DFT results

| crystal | symmetry | system | theory | result |
|---|---|---|---|---|
| Mn3Zr3Ge2Si | P-62m, No. 189 | - | HSE06 | net moment 0.94 μB per atom |
| Ag2CoSc6 | Amm2, No. 38 | Zr substitutional on Sc (site 2 of 4), sublattice concentration 1/18 | r2SCAN | lattice constant a 3.415 Å; lattice constant b 14.29 Å; lattice constant c 7.688 Å; mean distance from the doped site to its 2 nearest neighbours 2.551 Å; change in volume per atom -0.190 % |